DFT results

Crystal & Symmetry & System & Theory & Result \\
\hline
tetragonal B2 Cr5 Ge1 & I4/mcm, #140 & - & SCAN & density of states within about 0.4 eV of the Fermi level 0.957 states/eV per atom \\
β1-trinickel silicide & - & $\mathrm{Zn_{Ni}}$ defect, site fraction 1/24 & r2SCAN & density of states within about 0.4 eV of the Fermi level 0.472 states/eV per atom \\
tetragonal Ba$_{2}$LaCu$_{3}$O$_{7}$ (LaBCO) & P4mm, #99 & - & HSE06 & density of states within about 0.4 eV of the Fermi level 0.260 states/eV per atom \\
rhombohedral Ir1 Pt3 Sb8 & R$\bar{3}$, #148 & $\mathrm{V_{Sb}}^{0}$ defect (next to 3 Pt and 1 Sb), 24-atom host supercell & PBEsol & density of states within about 0.4 eV of the Fermi level 0.419 states/eV per atom \\
InGaSb2 & C222 & neutral Ga vacancy (site 2 of 2), 36-atom cell & WC & density of states within about 0.4 eV of the Fermi level 0.433 states/eV per atom \\
monoclinic Al3 Ge2 Ni1 Ru4 & C2/m, #12 & - & PBEsol & density of states within about 0.4 eV of the Fermi level 0.235 states/eV per atom; highest zone-centre vibration of the computed cell 362.0 cm⁻¹; energy of mixing from Ru4NiGe5 and Ru4NiAl5 in the C2/m structure -65.69 meV/atom \\
cubic Au3 In1 & Pm$\bar{3}$m, #221 & $\mathrm{V_{Au}}^{0}$ defect, 32-atom host supercell & r2SCAN & density of states within about 0.4 eV of the Fermi level 0.329 states/eV per atom \\
tetragonal Ga2 Pt4 Sr1 & P4$_{2}$/mnm, #136 & - & PBEsol & density of states within about 0.4 eV of the Fermi level 0.379 states/eV per atom \\
rhombohedral Ir1 Ti3 Zr2 & R$\bar{3}$m, #166 & $\mathrm{W_{Ti}}$ defect, site fraction 1/12 & r2SCAN+SOC & density of states within about 0.4 eV of the Fermi level 1.052 states/eV per atom \\
cubic Cu1 Ga1 Ir1 Pd1 & F$\bar{4}$3m, #216 & - & r2SCAN+SOC & density of states within about 0.4 eV of the Fermi level 0.405 states/eV per atom \\
orthorhombic Ag4 As3 Sb1 Sr2 & C222, #21 & $\mathrm{Sn_{As}}$ defect (8-fold site), site fraction 1/9 & PBEsol & density of states within about 0.4 eV of the Fermi level 0.260 states/eV per atom \\
orthorhombic Ge1 Pt5 Sc2 & Pbam, #55 & - & r2SCAN-L & density of states within about 0.4 eV of the Fermi level 0.578 states/eV per atom \\